Calculated properties

Within r2SCAN meta-GGA, TaTiW2 (P2/m) is found to have a mean atomic volume of 16.4 Å³ per atom.